Relaxed structures from a DFT study of P substituting for Cu at the coincidence interface of Al-terminated θ-CuAl2(001) with Ta-terminated WC-type TaN(0001)

They can include metastable forms and reference structures, such as a clean host or a free molecule. Learned potentials proposed many of the starting structures, and made any amorphous part.

A periodic cell (Al62Cu30N45PTa60), relaxed in r2SCAN with the first 48 atoms held:
198
Lattice="6.0007 6.0007 0 -12.0015 6.0007 0 -0.9272 -0.064 23.9931" pbc="T T T"
Cu -1.676 2.666 0.045
Cu 0.016 4.354 0.049
Al -8.408 5.082 0.227
Al -3.831 6.52 0.214
Al -1 6.489 0.239
Al 1.745 6.916 0.224
Al -7.107 9.763 0.186
Al -3.812 3.678 0.258
Al -6.543 7.135 0.324
Al -4.467 9.224 0.326
Al 0.644 2.031 0.43
Al 2.367 4.183 0.426
Al 4.484 6.301 0.42
Al -0.233 8.9 1.346
N -9.531 5.256 20.32
N -7.523 7.259 20.347
N -5.535 9.249 20.348
N -1.137 2.862 20.418
N -3.934 3.651 20.368
N -6.737 4.447 20.389
N 0.883 4.844 20.41
N -1.928 5.659 20.368
N -12.331 6.046 20.366
N -4.745 6.469 20.356
N 2.879 6.842 20.411
N 0.071 7.654 20.395
N -10.321 8.055 20.365
N -2.721 8.462 20.39
N -8.333 10.058 20.376
Ta -4.314 2.047 21.843
Ta -5.137 4.861 21.806
Ta -7.973 5.676 21.791
Ta -0.339 6.023 21.839
Ta -10.721 6.429 21.774
Ta -3.154 6.846 21.805
Ta -8.712 8.436 21.81
Ta -3.969 9.682 21.793
Ta -6.727 10.421 21.815
Ta -1.525 1.22 21.89
Ta 0.488 3.234 21.888
Ta -2.366 4.076 21.852
Ta 2.478 5.23 21.939
Ta -5.948 7.657 21.87
Ta -1.124 8.832 21.93
Cu -6.841 4.748 23.86
Cu -3.059 8.53 23.858
Cu -11.805 5.641 23.961
Cu -9.945 7.494 23.956
Cu -8.24 8.456 1.946
Cu -5.792 10.903 1.927
Cu -2.857 2.009 1.953
Cu 0.601 5.528 1.993
Cu -5.315 5.342 2.054
Cu -2.601 8.055 2.084
Al -1.347 3.987 2.443
Al -9.687 6.354 2.51
Al -0.562 1.208 3
Al 1.459 3.239 3.044
Al -7.717 4.421 3.242
Al -4.57 3.236 3.336
Al -3.246 6.008 3.34
Al -6.457 7.271 3.263
Al -4.521 9.2 3.251
Al -7.683 10.354 3.295
Al 2.478 6.163 3.367
Al -0.512 7.298 3.417
Cu -2.515 2.271 4.299
Cu -8.586 8.128 4.272
Cu -5.502 11.274 4.252
Cu 0.385 5.207 4.378
Cu -5.541 5.274 4.423
Cu -2.541 8.248 4.477
Al -0.474 3.154 5.413
Al -10.599 7.242 5.433
Al -6.567 9.204 5.417
Al -3.451 4.288 5.531
Al 4.404 6.211 5.508
Al -6.509 3.236 5.568
Al 2.46 4.231 5.569
Al -7.617 6.097 5.63
Al -4.599 7.341 5.559
Al 1.388 7.294 5.584
Al -1.62 6.221 5.722
Al -3.559 10.245 5.67
Cu -2.506 2.296 6.682
Cu -8.603 8.169 6.664
Cu -5.593 11.287 6.655
Cu -5.407 5.262 6.799
Cu 0.489 5.255 6.804
Cu -2.515 8.314 6.938
Cu -5.202 8.936 7.414
Al 1.243 2.934 7.804
Al -4.91 2.811 7.863
Al -9.527 6.14 7.939
Al 2.542 6.17 7.889
Al -7.618 10.166 7.86
Al -7.342 4.299 8.009
Al -0.679 1.04 8.136
Al -2.75 4.543 8.122
Al -6.722 7.094 8.148
Al -0.936 7.008 8.367
Al -3.906 7.062 8.474
P -0.32 4.618 8.817
Cu -3.472 9.662 8.941
Cu -2.749 2.216 8.998
Cu -5.544 10.948 8.998
Cu -5.183 4.996 9.143
Cu -8.723 8.279 9.077
Al 1.617 2.057 10.823
Al -1.172 2.815 10.816
Al -3.852 3.607 10.793
Al -6.866 4.432 10.826
Al -9.597 5.3 10.826
Al -5.463 9.243 10.802
Al -8.324 10.037 10.782
Al -0.364 0.117 10.905
Al 0.826 4.869 10.893
Al -1.904 5.73 10.852
Al -4.744 6.518 10.934
Al 2.828 6.829 10.862
Al -7.502 7.203 10.852
Al 0.028 7.69 10.866
Al -2.695 8.386 10.878
Ta -1.536 1.236 13.142
Ta -4.33 2.051 13.118
Ta 0.471 3.237 13.101
Ta -2.316 4.054 13.105
Ta -5.121 4.844 13.134
Ta 2.474 5.235 13.113
Ta -7.923 5.649 13.099
Ta -0.318 6.048 13.134
Ta -10.721 6.439 13.122
Ta -5.931 7.659 13.11
Ta -8.725 8.447 13.14
Ta -1.119 8.852 13.136
Ta -3.917 9.644 13.143
Ta -6.724 10.438 13.119
Ta -3.117 6.843 13.15
N -1.135 2.855 14.588
N -3.928 3.656 14.588
N -6.731 4.458 14.591
N 0.873 4.846 14.587
N -9.53 5.258 14.586
N -1.926 5.657 14.598
N -12.334 6.051 14.589
N -4.736 6.456 14.593
N 2.86 6.85 14.594
N -7.531 7.255 14.585
N 0.067 7.659 14.599
N -10.34 8.06 14.587
N -2.727 8.456 14.602
N -5.534 9.26 14.589
N -8.339 10.058 14.589
Ta -1.531 1.251 16.036
Ta -4.328 2.05 16.035
Ta 0.469 3.251 16.032
Ta -2.327 4.049 16.032
Ta -5.126 4.85 16.029
Ta 2.47 5.251 16.037
Ta -7.927 5.652 16.021
Ta -0.326 6.05 16.039
Ta -10.732 6.453 16.023
Ta -3.125 6.85 16.035
Ta -5.928 7.651 16.024
Ta -8.731 8.452 16.025
Ta -1.124 8.85 16.038
Ta -3.927 9.652 16.025
Ta -6.732 10.453 16.025
N -1.132 2.853 17.494
N -3.93 3.651 17.487
N -6.73 4.45 17.482
N 0.87 4.852 17.497
N -9.531 5.254 17.467
N -1.928 5.652 17.489
N -12.338 6.057 17.478
N -4.732 6.454 17.48
N 2.869 6.852 17.497
N -7.531 7.255 17.471
N 0.071 7.653 17.494
N -10.336 8.059 17.478
N -2.726 8.454 17.485
N -5.533 9.255 17.473
N -8.336 10.058 17.482
Ta -4.328 2.047 18.949
Ta -2.327 4.049 18.944
Ta -5.129 4.849 18.931
Ta -7.926 5.649 18.916
Ta -0.324 6.051 18.949
Ta -10.732 6.454 18.914
Ta -3.126 6.852 18.933
Ta -5.928 7.652 18.924
Ta -8.729 8.454 18.925
Ta -3.926 9.65 18.917
Ta -6.731 10.452 18.926
Ta -1.53 1.252 18.956
Ta 0.47 3.251 18.955
Ta 2.472 5.251 18.959
Ta -1.126 8.85 18.955

A periodic cell (Al62Cu30N45PTa60), relaxed in r2SCAN with the first 48 atoms held:
198
Lattice="6.0007 6.0007 0 -12.0015 6.0007 0 -0.9272 -0.064 23.9931" pbc="T T T"
Cu -1.676 2.666 0.045
Cu 0.016 4.354 0.049
Al -8.408 5.082 0.227
Al -3.831 6.52 0.214
Al -1 6.489 0.239
Al 1.745 6.916 0.224
Al -7.107 9.763 0.186
Al -3.812 3.678 0.258
Al -6.543 7.135 0.324
Al -4.467 9.224 0.326
Al 0.644 2.031 0.43
Al 2.367 4.183 0.426
Al 4.484 6.301 0.42
Al -0.233 8.9 1.346
N -9.531 5.256 20.32
N -7.523 7.259 20.347
N -5.535 9.249 20.348
N -1.137 2.862 20.418
N -3.934 3.651 20.368
N -6.737 4.447 20.389
N 0.883 4.844 20.41
N -1.928 5.659 20.368
N -12.331 6.046 20.366
N -4.745 6.469 20.356
N 2.879 6.842 20.411
N 0.071 7.654 20.395
N -10.321 8.055 20.365
N -2.721 8.462 20.39
N -8.333 10.058 20.376
Ta -4.314 2.047 21.843
Ta -5.137 4.861 21.806
Ta -7.973 5.676 21.791
Ta -0.339 6.023 21.839
Ta -10.721 6.429 21.774
Ta -3.154 6.846 21.805
Ta -8.712 8.436 21.81
Ta -3.969 9.682 21.793
Ta -6.727 10.421 21.815
Ta -1.525 1.22 21.89
Ta 0.488 3.234 21.888
Ta -2.366 4.076 21.852
Ta 2.478 5.23 21.939
Ta -5.948 7.657 21.87
Ta -1.124 8.832 21.93
Cu -6.841 4.748 23.86
Cu -3.059 8.53 23.858
Cu -11.805 5.641 23.961
Cu -9.945 7.494 23.956
Cu -2.886 2.025 1.911
Cu -5.396 5.378 2.039
Cu 0.591 5.522 2.008
Cu -8.29 8.489 1.975
Cu -5.797 10.947 1.952
Cu -2.633 8.156 2.083
Al -1.409 4.041 2.393
Al -9.694 6.375 2.55
Al -0.57 1.244 2.994
Al 1.448 3.276 3.054
Al -7.744 4.433 3.236
Al -3.264 6.057 3.207
Al -4.621 3.245 3.296
Al 2.492 6.201 3.342
Al -6.516 7.304 3.27
Al -4.552 9.269 3.291
Al -7.668 10.379 3.333
Al -0.536 7.294 3.386
Cu -2.545 2.353 4.214
Cu -8.605 8.189 4.345
Cu -5.523 11.328 4.34
Cu -5.607 5.267 4.389
Cu 0.457 5.28 4.428
Cu -2.546 8.276 4.455
Al -0.503 3.243 5.268
Al -3.453 4.415 5.355
Al -4.598 7.291 5.379
Al 4.435 6.355 5.475
Al -10.598 7.281 5.534
Al 1.4 7.365 5.543
Al -6.563 9.274 5.469
Al -6.55 3.247 5.585
Al 2.525 4.362 5.595
Al -7.655 6.147 5.647
Al -1.551 6.255 5.709
Al -3.575 10.284 5.731
Cu -2.57 2.472 6.593
Cu -5.413 5.258 6.757
Cu -8.565 8.311 6.752
Cu 0.538 5.35 6.895
Cu -2.519 8.295 6.939
Cu -5.567 11.328 6.915
Cu -5.025 8.736 7.23
Al -0.351 1.919 7.632
Al -4.932 2.736 7.928
Al -2.922 4.746 7.897
Al 2.656 6.349 7.877
Al -9.458 6.193 7.987
Al -7.386 4.242 8.053
Al 1.705 3.598 8.212
Al -6.669 6.951 8.157
Al -6.903 9.614 8.345
Al -0.964 6.787 8.37
Al -3.869 7.127 8.584
P 4.907 5.909 8.69
Cu -0.653 4.18 8.782
Cu -3.698 9.803 8.903
Cu -2.615 2.518 8.961
Cu -5.179 4.979 9.113
Cu -8.633 8.182 9.165
Al -3.919 3.629 10.844
Al 0.87 4.835 10.795
Al -9.514 5.3 10.836
Al -1.845 5.629 10.796
Al 2.846 6.93 10.814
Al 0.039 7.652 10.835
Al -2.714 8.421 10.841
Al -5.474 9.255 10.846
Al -8.298 10 10.835
Al -1.145 2.888 10.878
Al -6.79 4.423 10.859
Al -12.344 6.036 10.927
Al -7.432 7.184 10.915
Al -10.35 8.033 10.858
Al -4.734 6.479 10.958
Ta -1.524 1.247 13.128
Ta -4.331 2.048 13.122
Ta 0.493 3.24 13.117
Ta -2.318 4.053 13.125
Ta 2.491 5.245 13.093
Ta -7.917 5.629 13.116
Ta -0.309 6.042 13.134
Ta -10.715 6.428 13.123
Ta -3.102 6.835 13.139
Ta -5.911 7.646 13.134
Ta -1.118 8.836 13.123
Ta -6.716 10.435 13.122
Ta -5.116 4.837 13.159
Ta -8.716 8.43 13.15
Ta -3.907 9.632 13.157
N -1.128 2.856 14.591
N -3.928 3.648 14.599
N -6.73 4.446 14.6
N 0.883 4.849 14.584
N -9.529 5.254 14.594
N -1.917 5.653 14.602
N -12.332 6.051 14.589
N -4.722 6.452 14.604
N 2.869 6.853 14.586
N -7.525 7.248 14.595
N 0.071 7.652 14.599
N -10.331 8.048 14.593
N -2.721 8.448 14.602
N -5.528 9.254 14.598
N -8.333 10.054 14.588
Ta -1.526 1.249 16.035
Ta -4.323 2.045 16.038
Ta 0.476 3.249 16.034
Ta -2.321 4.046 16.037
Ta -5.122 4.845 16.038
Ta 2.477 5.249 16.032
Ta -7.924 5.647 16.028
Ta -0.32 6.047 16.038
Ta -10.729 6.45 16.027
Ta -3.12 6.845 16.038
Ta -5.923 7.647 16.032
Ta -8.726 8.449 16.029
Ta -1.121 8.845 16.04
Ta -3.924 9.647 16.03
Ta -6.728 10.451 16.028
N -1.128 2.851 17.495
N -3.926 3.647 17.491
N -6.728 4.446 17.486
N 0.875 4.85 17.496
N -9.529 5.252 17.471
N -1.923 5.65 17.491
N -12.336 6.055 17.479
N -4.728 6.451 17.484
N 2.873 6.85 17.496
N -7.528 7.252 17.476
N 0.075 7.65 17.495
N -10.333 8.057 17.48
N -2.722 8.45 17.487
N -5.53 9.252 17.476
N -8.333 10.057 17.483
Ta -2.325 4.048 18.945
Ta -5.127 4.847 18.934
Ta -7.925 5.647 18.919
Ta -0.322 6.049 18.95
Ta -10.73 6.453 18.915
Ta -3.124 6.85 18.934
Ta -5.927 7.651 18.927
Ta -8.728 8.453 18.926
Ta -3.924 9.648 18.92
Ta -6.729 10.451 18.927
Ta -1.528 1.251 18.956
Ta -4.326 2.045 18.95
Ta 0.472 3.251 18.955
Ta 2.474 5.25 18.958
Ta -1.124 8.848 18.956

A periodic cell (Al62Cu30N45PTa60), relaxed in r2SCAN with the first 48 atoms held:
198
Lattice="6.0007 6.0007 0 -12.0015 6.0007 0 -0.9272 -0.064 23.9931" pbc="T T T"
Cu -1.676 2.666 0.045
Cu 0.016 4.354 0.049
Al -8.408 5.082 0.227
Al -3.831 6.52 0.214
Al -1 6.489 0.239
Al 1.745 6.916 0.224
Al -7.107 9.763 0.186
Al -3.812 3.678 0.258
Al -6.543 7.135 0.324
Al -4.467 9.224 0.326
Al 0.644 2.031 0.43
Al 2.367 4.183 0.426
Al 4.484 6.301 0.42
Al -0.233 8.9 1.346
N -9.531 5.256 20.32
N -7.523 7.259 20.347
N -5.535 9.249 20.348
N -1.137 2.862 20.418
N -3.934 3.651 20.368
N -6.737 4.447 20.389
N 0.883 4.844 20.41
N -1.928 5.659 20.368
N -12.331 6.046 20.366
N -4.745 6.469 20.356
N 2.879 6.842 20.411
N 0.071 7.654 20.395
N -10.321 8.055 20.365
N -2.721 8.462 20.39
N -8.333 10.058 20.376
Ta -4.314 2.047 21.843
Ta -5.137 4.861 21.806
Ta -7.973 5.676 21.791
Ta -0.339 6.023 21.839
Ta -10.721 6.429 21.774
Ta -3.154 6.846 21.805
Ta -8.712 8.436 21.81
Ta -3.969 9.682 21.793
Ta -6.727 10.421 21.815
Ta -1.525 1.22 21.89
Ta 0.488 3.234 21.888
Ta -2.366 4.076 21.852
Ta 2.478 5.23 21.939
Ta -5.948 7.657 21.87
Ta -1.124 8.832 21.93
Cu -6.841 4.748 23.86
Cu -3.059 8.53 23.858
Cu -11.805 5.641 23.961
Cu -9.945 7.494 23.956
Cu -8.239 8.491 1.949
Cu -5.767 10.9 1.927
Cu -2.845 2.059 1.957
Cu 0.632 5.519 2.03
Cu -5.35 5.355 2.062
Cu -2.584 8.098 2.085
Al -1.346 4.042 2.392
Al -9.673 6.406 2.524
Al -0.546 1.254 2.94
Al 1.467 3.308 3.092
Al -4.53 3.265 3.35
Al -7.702 4.464 3.25
Al -3.252 6.059 3.306
Al -6.443 7.319 3.26
Al -4.477 9.255 3.264
Al -7.668 10.419 3.279
Al 2.53 6.246 3.373
Al -0.471 7.297 3.413
Cu -5.438 11.371 4.239
Cu -2.375 2.429 4.317
Cu -8.551 8.205 4.282
Cu -5.511 5.314 4.431
Cu 0.503 5.292 4.498
Cu -2.501 8.283 4.471
Al -6.522 9.312 5.388
Al -6.481 3.247 5.545
Al -3.386 4.386 5.538
Al 4.552 6.427 5.476
Al -10.59 7.39 5.468
Al -4.568 7.414 5.531
Al 2.606 4.384 5.596
Al -7.618 6.15 5.612
Al 1.57 7.392 5.566
Al -1.523 6.271 5.71
Al -3.531 10.277 5.691
Al -0.403 3.367 5.773
Cu -8.528 8.234 6.662
Cu -5.55 11.398 6.661
Cu -5.389 5.373 6.79
Cu -2.432 2.464 6.883
Cu 0.597 5.403 7.037
Cu -2.476 8.322 6.954
Cu -5.223 9.014 7.414
Al -4.879 2.946 7.708
Al 2.961 6.224 7.733
Al 1.56 3.216 7.922
Al -9.481 6.215 7.929
Al -7.357 4.338 7.969
Al -7.492 10.126 7.956
Al -6.721 7.102 8.144
Al -0.534 1.259 8.196
Al -2.956 4.551 8.28
Al -1.337 6.618 8.389
Al -4.035 7.127 8.439
Cu -0.68 3.79 8.556
P 0.997 6.904 8.883
Cu -3.459 9.672 8.948
Cu -5.44 11.076 8.993
Cu -5.248 4.975 9.147
Cu -8.634 8.248 9.127
Al 1.617 2.043 10.818
Al -1.199 2.839 10.79
Al 3.621 4.056 10.781
Al -6.905 4.386 10.821
Al 0.737 4.782 10.775
Al -9.594 5.3 10.832
Al 2.783 6.84 10.813
Al -5.499 9.269 10.77
Al -0.411 0.122 10.883
Al -3.99 3.64 10.851
Al -1.956 5.597 10.856
Al -4.766 6.497 10.938
Al -7.485 7.179 10.882
Al -0.051 7.579 10.921
Al -2.724 8.311 10.852
Ta -1.549 1.241 13.128
Ta -4.351 2.028 13.111
Ta 0.461 3.218 13.105
Ta -2.341 4.029 13.121
Ta 2.448 5.233 13.082
Ta -7.938 5.634 13.102
Ta -0.338 6.011 13.128
Ta -10.734 6.434 13.116
Ta -3.141 6.823 13.144
Ta -5.942 7.654 13.11
Ta -8.74 8.441 13.138
Ta -1.145 8.83 13.133
Ta -3.933 9.632 13.134
Ta -6.745 10.443 13.104
Ta -5.15 4.832 13.151
N -1.148 2.845 14.592
N -3.951 3.643 14.59
N -6.753 4.443 14.595
N 0.861 4.836 14.581
N -9.545 5.248 14.582
N -1.943 5.639 14.599
N -12.352 6.051 14.581
N -4.751 6.449 14.597
N 2.851 6.84 14.58
N -7.543 7.248 14.582
N 0.054 7.64 14.595
N -10.345 8.05 14.586
N -2.741 8.441 14.597
N -5.546 9.257 14.583
N -8.352 10.055 14.578
Ta -1.542 1.244 16.033
Ta -4.341 2.039 16.032
Ta 0.46 3.244 16.031
Ta -2.34 4.04 16.035
Ta -5.139 4.841 16.032
Ta 2.46 5.245 16.028
Ta -7.939 5.644 16.02
Ta -0.336 6.039 16.036
Ta -10.742 6.448 16.019
Ta -3.137 6.841 16.035
Ta -5.939 7.646 16.022
Ta -8.739 8.447 16.021
Ta -1.137 8.84 16.037
Ta -3.939 9.645 16.021
Ta -6.743 10.449 16.018
N -1.139 2.848 17.494
N -3.939 3.644 17.488
N -6.739 4.444 17.482
N 0.864 4.847 17.494
N -9.539 5.249 17.465
N -1.936 5.646 17.489
N -12.345 6.052 17.475
N -4.74 6.449 17.479
N 2.862 6.846 17.494
N -7.538 7.251 17.47
N 0.063 7.646 17.492
N -10.342 8.055 17.476
N -2.734 8.448 17.483
N -5.54 9.251 17.47
N -8.343 10.055 17.478
Ta -4.333 2.044 18.948
Ta -2.331 4.046 18.944
Ta -5.133 4.846 18.932
Ta -7.93 5.647 18.915
Ta -0.328 6.047 18.948
Ta -10.735 6.452 18.912
Ta -3.13 6.849 18.932
Ta -5.932 7.65 18.923
Ta -8.733 8.452 18.923
Ta -3.93 9.648 18.916
Ta -6.735 10.45 18.924
Ta -1.533 1.249 18.955
Ta 0.467 3.249 18.954
Ta 2.469 5.248 18.956
Ta -1.13 8.847 18.954

A periodic cell (Al62Cu31N45Ta60), relaxed in r2SCAN with the first 48 atoms held:
198
Lattice="6.0007 6.0007 0 -12.0015 6.0007 0 -0.9272 -0.064 23.9931" pbc="T T T"
Cu -1.676 2.666 0.045
Cu 0.016 4.354 0.049
Al -8.408 5.082 0.227
Al -3.831 6.52 0.214
Al -1 6.489 0.239
Al 1.745 6.916 0.224
Al -7.107 9.763 0.186
Al -3.812 3.678 0.258
Al -6.543 7.135 0.324
Al -4.467 9.224 0.326
Al 0.644 2.031 0.43
Al 2.367 4.183 0.426
Al 4.484 6.301 0.42
Al -0.233 8.9 1.346
N -9.531 5.256 20.32
N -7.523 7.259 20.347
N -5.535 9.249 20.348
N -1.137 2.862 20.418
N -3.934 3.651 20.368
N -6.737 4.447 20.389
N 0.883 4.844 20.41
N -1.928 5.659 20.368
N -12.331 6.046 20.366
N -4.745 6.469 20.356
N 2.879 6.842 20.411
N 0.071 7.654 20.395
N -10.321 8.055 20.365
N -2.721 8.462 20.39
N -8.333 10.058 20.376
Ta -4.314 2.047 21.843
Ta -5.137 4.861 21.806
Ta -7.973 5.676 21.791
Ta -0.339 6.023 21.839
Ta -10.721 6.429 21.774
Ta -3.154 6.846 21.805
Ta -8.712 8.436 21.81
Ta -3.969 9.682 21.793
Ta -6.727 10.421 21.815
Ta -1.525 1.22 21.89
Ta 0.488 3.234 21.888
Ta -2.366 4.076 21.852
Ta 2.478 5.23 21.939
Ta -5.948 7.657 21.87
Ta -1.124 8.832 21.93
Cu -6.841 4.748 23.86
Cu -3.059 8.53 23.858
Cu -11.805 5.641 23.961
Cu -9.945 7.494 23.956
Cu -8.242 8.491 1.949
Cu -5.794 10.924 1.931
Cu -2.853 2.082 1.969
Cu 0.627 5.54 2.007
Cu -5.366 5.365 2.068
Cu -2.613 8.102 2.079
Al -1.349 4.055 2.437
Al -9.686 6.397 2.518
Al -0.583 1.265 2.98
Al 1.453 3.28 3.054
Al 4.303 4.429 3.282
Al -7.709 4.459 3.258
Al -3.276 6.059 3.322
Al -6.462 7.322 3.271
Al -4.501 9.275 3.262
Al -4.57 3.268 3.361
Al 2.499 6.266 3.382
Al -0.496 7.322 3.404
Cu -5.483 11.373 4.249
Cu -8.577 8.207 4.279
Cu -2.451 2.401 4.354
Cu -5.549 5.314 4.446
Cu 0.436 5.259 4.406
Cu -2.525 8.311 4.46
Al -6.556 9.321 5.399
Al -3.45 4.371 5.542
Al 4.499 6.426 5.536
Al -10.611 7.382 5.457
Al -4.605 7.426 5.523
Al -6.484 3.247 5.601
Al 2.552 4.375 5.551
Al -7.632 6.165 5.628
Al -1.586 6.275 5.643
Al 1.488 7.386 5.601
Al -0.456 3.308 5.692
Al -3.557 10.306 5.681
Cu -8.571 8.265 6.665
Cu -5.563 11.412 6.664
Cu -5.397 5.385 6.816
Cu 0.505 5.362 6.823
Cu -2.499 2.474 6.916
Cu -2.559 8.348 6.925
Cu -5.241 9.019 7.422
Al 2.866 6.264 7.796
Al 1.541 3.348 7.933
Al -9.486 6.239 7.927
Al -4.979 2.616 7.98
Al -7.369 4.324 7.971
Al -7.508 10.18 7.95
Al -6.753 7.118 8.149
Al -0.53 1.347 8.166
Al -3.053 4.529 8.226
Al -1.337 6.701 8.284
Al -4.048 7.11 8.446
Cu -0.693 4.009 8.622
Cu 0.864 6.278 9.023
Cu -3.476 9.691 8.95
Cu -5.446 11.115 8.989
Cu -8.664 8.298 9.116
Cu -5.276 4.907 9.154
Al 1.632 2.024 10.827
Al -1.195 2.827 10.784
Al -6.936 4.393 10.822
Al -9.606 5.296 10.837
Al -1.898 5.571 10.792
Al 2.687 6.782 10.757
Al -2.733 8.313 10.845
Al -5.5 9.273 10.762
Al -8.345 10.03 10.831
Al -0.431 0.111 10.879
Al -3.984 3.639 10.859
Al 0.818 4.73 10.866
Al -4.785 6.48 10.925
Al -7.505 7.2 10.88
Al -0.001 7.629 10.854
Ta -1.559 1.238 13.11
Ta -4.346 2.029 13.109
Ta 0.461 3.213 13.11
Ta -2.338 4.033 13.113
Ta -5.145 4.83 13.145
Ta 2.469 5.225 13.109
Ta -7.936 5.631 13.101
Ta -0.331 6.015 13.136
Ta -10.737 6.433 13.116
Ta -3.131 6.816 13.128
Ta -5.936 7.649 13.11
Ta -1.136 8.824 13.117
Ta -3.929 9.627 13.133
Ta -6.733 10.433 13.114
Ta -8.732 8.432 13.154
N -1.148 2.841 14.586
N -3.946 3.643 14.586
N -6.75 4.44 14.589
N 0.864 4.833 14.586
N -9.543 5.245 14.58
N -1.939 5.637 14.596
N -12.354 6.052 14.58
N -4.745 6.447 14.59
N 2.852 6.841 14.586
N -7.538 7.244 14.586
N 0.06 7.641 14.591
N -10.345 8.047 14.591
N -2.736 8.436 14.588
N -5.541 9.252 14.586
N -8.343 10.046 14.589
Ta -1.54 1.242 16.031
Ta -4.337 2.039 16.032
Ta 0.462 3.241 16.033
Ta -2.337 4.039 16.032
Ta -5.136 4.84 16.028
Ta 2.463 5.242 16.033
Ta -7.936 5.641 16.019
Ta -0.333 6.038 16.034
Ta -10.741 6.445 16.02
Ta -3.134 6.839 16.029
Ta -5.934 7.643 16.022
Ta -8.736 8.443 16.027
Ta -1.134 8.838 16.032
Ta -3.935 9.642 16.019
Ta -6.739 10.446 16.022
N -1.138 2.846 17.493
N -3.936 3.643 17.486
N -6.737 4.442 17.48
N 0.865 4.846 17.495
N -9.537 5.247 17.465
N -1.934 5.645 17.487
N -12.343 6.051 17.476
N -4.737 6.448 17.477
N 2.864 6.846 17.494
N -7.535 7.248 17.471
N 0.065 7.645 17.491
N -10.341 8.053 17.477
N -2.731 8.446 17.48
N -5.537 9.249 17.47
N -8.34 10.053 17.481
Ta -4.332 2.043 18.947
Ta -2.33 4.046 18.943
Ta -5.132 4.845 18.93
Ta -7.929 5.645 18.915
Ta -0.327 6.047 18.947
Ta -10.735 6.45 18.913
Ta -3.129 6.848 18.93
Ta -5.931 7.649 18.924
Ta -8.732 8.45 18.925
Ta -3.928 9.647 18.916
Ta -6.733 10.449 18.925
Ta -1.532 1.249 18.955
Ta 0.467 3.248 18.954
Ta 2.469 5.248 18.957
Ta -1.129 8.846 18.953
